First-principles data

Within HSE, Nb replacing C (NbC) in 3C-carborundum in F4̄3m (relaxed off-site Nb configuration, +1 charge state) (remark: from a small supercell, whose images affect the defect strongly) is found to have an on-site IFC of Nb (softest axis) of 16.7 eV/Å², an on-site IFC of Nb (intermediate axis) of 34.2 eV/Å² and a largest eigenvalue of the on-site force-constant matrix of Nb of 34.2 eV/Å².